When As-site C (CAs) in monoclinic Ca2CdAs2 [Cm] is calculated with r²SCAN+rVV10, against HSE06's band edges, the depth of C's deepest level is 0.21 eV and the C's acceptor level above the valence-band top is 0.21 eV.